First-principles data

trirutile-type MgTa2O6 (001) surface, 18.4 Å thick film / PBEsol / ionisation energy 7.4 eV
monoclinic MgCd3Hg2Zn2Te8 (C2) / PBE / computed band gap Eg 0.5 eV
ZrN (P63/mmc), O substituting for N, 1 in 18 / PBE / lattice parameter a 3.191 Å / c 5.505 Å / doped-site bond distance d_avg, averaged over the 6 nearest neighbours 2.336 Å / volume change per atom 0.044 %
BiSb3Te6, P(Te) center (site 1 of 6) in a sheet, 1 out of 12 / PBE / computed largest spacing between adjacent energy levels near the Fermi level 0.774 eV / computed E_LUMO − E_HOMO 0.000 eV